Calculated properties

Crystal & Symmetry & Case & Method & Remark & Result \\
\hline
monoclinic hafnium oxide & P2_1/c & Se at the O position, charge -1, spin 1/2, on the O site with 3 Hf at a mean 2.08 Å, about C1 symmetry, nucleus: O with 4 Hf at 2.13 to 2.27 Å, 2.13 Å from the atom with the most spin & r²SCAN on HSE06 geometries & in a test radical the isotropic part was over 25% off the all-electron value & isotropic ¹⁷O hyperfine coupling a -3.83 MHz; axial ¹⁷O hyperfine coupling b (A∥ = a + 2b) -5.96 MHz \\
monoclinic ZrO2 & P21/c & Pt on Zr's site, charge -1, spin 1/2, about C1 symmetry, nucleus: O with 1 Pt at 1.98 Å and 2 Zr at 2.02 to 2.15 Å, 1.98 Å from the atom with the most spin & PBEsol on HSE06 geometries & this charge is never the stable one & isotropic ¹⁷O hyperfine coupling a -6.90 MHz; axial ¹⁷O hyperfine coupling b (A∥ = a + 2b) -2.28 MHz; quadrupole coupling eQVzz/h of ¹⁷O -5.54 MHz; net spin on the atom (in its Voronoi cell) 0.014 electrons \\